orthorhombic Sr$_3$MnTiO$_7$ (Cmcm) by r2SCAN+U -> largest local moment 2.55 μB, magnetisation μ$_{0M}$ 0.00 T, energy change from FM to the most stable non-FM ordering -12 meV per magnetic atom
tetragonal Cu$_{16}$MnFe$_7$Sn$_8$Se$_{32}$ (I$\bar{4}$2m) by DFT (r2SCAN) -> largest local moment 4.24 μB, magnetisation μ$_{0M}$ 0.00 T, energy change from FM to the most stable non-FM ordering -20 meV per magnetic atom
triclinic Ag$_{16}$Cu$_8$TcP$_7$Se$_{32}$ (P1) by DFT (r2SCAN) (remark: the magnetic order is undecided) -> largest local moment 1.13 μB, magnetisation μ$_{0M}$ 0.02 T, energy change from FM to the most stable non-FM ordering -1 meV per magnetic atom
rhombohedral CoSb$_{16}$Si$_{15}$Te$_{48}$ (R3) by r2SCAN+rVV10 (remark: the magnetic order is undecided) -> largest local moment 1.66 μB, magnetisation μ$_{0M}$ 0.00 T, abs((N_↑ − N_↓)/(N_↑ + N_↓)) at E$_F$ 0.00 %, energy change from FM to the most stable non-FM ordering -1 meV per magnetic atom
orthorhombic CeMg$_2$Rh (Cmcm) by DFT (r2SCAN) (remark: the magnetic order is undecided) -> largest local moment 0.86 μB, magnetisation μ$_{0M}$ 0.01 T, abs((N_↑ − N_↓)/(N_↑ + N_↓)) at E$_F$ 0.00 %, energy change from FM to the most stable non-FM ordering -2 meV per magnetic atom
orthorhombic Fe$_{13}$Ga$_3$ (Amm2) by DFT (r2SCAN) -> largest local moment 2.79 μB, magnetisation μ$_{0M}$ 2.03 T, abs((N_↑ − N_↓)/(N_↑ + N_↓)) at E$_F$ 43 %, energy change from FM to the most stable non-FM ordering 116 meV per magnetic atom
orthorhombic Zr$_3$Fe$_2$Si$_3$ (Cmcm) by DFT (r2SCAN) (remark: the magnetic order is undecided) -> largest local moment 2.22 μB, magnetisation μ$_{0M}$ 0.38 T, abs((N_↑ − N_↓)/(N_↑ + N_↓)) at E$_F$ 2 %, energy change from FM to the most stable non-FM ordering -2 meV per magnetic atom
orthorhombic Rh$_4$Ge (Cmmm) by DFT (r2SCAN) (remark: the magnetic order is undecided) -> largest local moment 0.57 μB, magnetisation μ$_{0M}$ 0.33 T, abs((N_↑ − N_↓)/(N_↑ + N_↓)) at E$_F$ 19 %, energy change from FM to the most stable non-FM ordering 3 meV per magnetic atom